According to GGA-PBEsol, NiTaHf2 (P4/mmm) (remark: without LO-TO splitting) has a top optical phonon of 179 cm⁻¹. According to GGA-PBEsol, Zn4Pt5Zr (P4/mmm) (remark: without LO-TO splitting) has a top optical phonon of 220 cm⁻¹. According to GGA-PBEsol, In2ZnAg2S5 (Cm) (remark: without LO-TO splitting) has a top optical phonon of 343 cm⁻¹. According to rVV10, PtSn2TaSe8 (Pm) (remark: without LO-TO splitting) has a top optical phonon of 214 cm⁻¹. At the GGA-PBEsol level, NiCuMg2Ge2 (Ibam) (remark: without LO-TO splitting) shows a top optical phonon of 263 cm⁻¹. According to GGA-PBEsol, WNbTa2C4 (P4mm) (remark: without LO-TO splitting) has a top optical phonon of 692 cm⁻¹. At the EAM (force field) level, Ti3AuAl2 (P4/mmm) (remark: without LO-TO splitting) shows a top optical phonon of 269 cm⁻¹. At the GGA-PBEsol level, SnCa3 (P6_3/m) (remark: without LO-TO splitting) shows a top optical phonon of 211 cm⁻¹. According to GGA-PBEsol, ZnSrSb2 (I4/mmm) (remark: without LO-TO splitting) has a top optical phonon of 185 cm⁻¹. According to PET-OMat-S (machine-learned potential), Mo3Ti4 (C2/m) (remark: without LO-TO splitting) has a top optical phonon of 256 cm⁻¹. According to SevenNet-0 (machine-learned potential), CoNi4 (R-3m) (remark: without LO-TO splitting) has a top optical phonon of 297 cm⁻¹. According to GGA-PBEsol, AlAuHf (P-6m2) (remark: without LO-TO splitting) has a top optical phonon of 336 cm⁻¹. At the GGA-PBEsol level, ordered Ga0.4Al0.6P0.6Sb0.4 (Imm2) (remark: without LO-TO splitting) shows a top optical phonon of 422 cm⁻¹. According to r²SCAN, Cu2AgNi (R-3m) (remark: without LO-TO splitting) has a top optical phonon of 271 cm⁻¹. At the rVV10 level, FeNbS5 (P2_1/m) (remark: without LO-TO splitting) shows a top optical phonon of 480 cm⁻¹. According to GGA-PBEsol, SnInAg (P2/m) (remark: without LO-TO splitting) has a top optical phonon of 141 cm⁻¹.